First-principles data

DFT (PBEsol) run on C4Si3Ta [P3m1] finished: mean density of states in a window of roughly ±0.4 eV centred on EF = 0.288 states/eV per atom
DFT-LDA run on Al3B8Mg [Pmmm], neutral Al vacancy (site 1 of 2), supercell size: 48 atoms finished: mean density of states in a window of roughly ±0.4 eV centred on EF = 0.110 states/eV per atom
r2SCAN meta-GGA run on AgAl6 [C2/m], neutral Ag-on-Al antisite defect (next to 2 Ag and 10 Al), supercell size: 28 atoms finished: mean density of states in a window of roughly ±0.4 eV centred on EF = 0.387 states/eV per atom
revPBE run on BrC2IY2, two-dimensional (2D) nanosheet (remark: doubtful) finished: mean density of states in a window of roughly ±0.4 eV centred on EF = 0.235 states/eV per atom
DFT (PBEsol) run on BaS3Ta [P63/mmc], neutral Ta vacancy, supercell size: 30 atoms (remark: doubtful) finished: mean density of states in a window of roughly ±0.4 eV centred on EF = 0.107 states/eV per atom
DFT (PBEsol) run on GaMgRuZr [F-43m], Ti replacing Zr, sublattice concentration 1/8 finished: mean density of states in a window of roughly ±0.4 eV centred on EF = 0.581 states/eV per atom
r2SCAN meta-GGA run on GeSn [P-3m1] finished: mean density of states in a window of roughly ±0.4 eV centred on EF = 0.181 states/eV per atom
r2SCAN+D3(BJ) run on MoS3SeTi [P3m1], neutral H interstitial, supercell size: 24 atoms (remark: doubtful: the average over energy may be far from the value at the Fermi level itself, and can even change the other way) finished: mean density of states in a window of roughly ±0.4 eV centred on EF = 0.182 states/eV per atom
DFT-LDA run on fcc iridium, neutral vacancy, supercell size: 27 atoms finished: mean density of states in a window of roughly ±0.4 eV centred on EF = 0.984 states/eV per atom
r2SCAN+D3(BJ)-ATM run on HfSi4TiZr2 [Pm], neutral Hf vacancy, supercell size: 32 atoms finished: mean density of states in a window of roughly ±0.4 eV centred on EF = 0.396 states/eV per atom
r2SCAN meta-GGA run on Na2ZnTaO4 [P-6m2] (remark: doubtful) finished: mean density of states in a window of roughly ±0.4 eV centred on EF = 0.113 states/eV per atom
r2SCAN meta-GGA run on LiPdAl2 [Fm-3m] finished: mean density of states in a window of roughly ±0.4 eV centred on EF = 0.214 states/eV per atom